Antisite zinc on the sodium sublattice in ordered Rb0.5Na0.5ZnP in P-3m1, trigonal (in the growth that favours it most) was studied in r²SCAN with HSE06 band edges, where its formation energy at the VBM for charge state +1 equals 0.64 eV and its formation energy at the VBM for charge state -1 equals 2.77 eV.
Within r²SCAN with HSE06 band edges, Ge on Cu's site in Cu2CdGeSe4 in Pmn21 (in the growth that favours it most) is found to have a formation energy at the VBM for charge state +3 of 0.79 eV, a formation energy at the VBM for charge state +2 of 0.71 eV, a formation energy at the VBM for charge state +1 of 0.78 eV, a formation energy at the VBM for charge state 0 of 1.71 eV and a formation energy at the VBM for charge state -1 of 2.78 eV.
The scandium self-interstitial in Sc3YO6 in P2_1/m, monoclinic (in the growth that favours it most) was studied in r²SCAN with HSE06 band edges (remark: further charges may be stable), where its formation energy at the VBM for charge state +3 equals -8.23 eV and its formation energy at the VBM for charge state +2 equals -4.92 eV.
Nitrogen-site carbon in Mg2PN3 in Cmc2_1, orthorhombic (site 4a at 0 0.39 0.12, in the growth that favours it most) was studied in r²SCAN with HSE06 band edges, where its formation energy at the VBM for charge state +1 equals 1.92 eV, its formation energy at the VBM for charge state 0 equals 2.13 eV and its formation energy at the VBM for charge state -1 equals 3.83 eV.
Tellurium-site iodine in Sr2TeF2 in I4/mmm, tetragonal (in the growth that favours it most) was studied in r²SCAN with HSE06 band edges, where its formation energy at the VBM for charge state +1 equals -2.14 eV and its formation energy at the VBM for charge state 0 equals 0.83 eV.
Copper-site magnesium in AlZn2CuSe4 in I-42m, tetragonal (in the growth that favours it most) was studied in r²SCAN with HSE06 band edges, where its formation energy at the VBM for charge state +1 equals -0.61 eV, its formation energy at the VBM for charge state 0 equals 1.60 eV and its formation energy at the VBM for charge state -1 equals 4.46 eV.
Calcium-site iron in cotunnite-type calcium hydride (in the growth that favours it most) was studied in r²SCAN with HSE06 band edges (remark: further charges may be stable), where its formation energy at the VBM for charge state -2 equals 10.10 eV.
An oxygen vacancy defect in bismuth oxide (Bi2O3) in P2_1/c, monoclinic (site 4e at 0.22 0.56 0.57, in the growth that favours it most) was studied in r²SCAN with HSE06 band edges, where its formation energy at the VBM for charge state +2 equals -2.79 eV, its formation energy at the VBM for charge state +1 equals -0.47 eV, its formation energy at the VBM for charge state 0 equals 1.43 eV, its formation energy at the VBM for charge state -1 equals 4.29 eV and its formation energy at the VBM for charge state -2 equals 6.51 eV.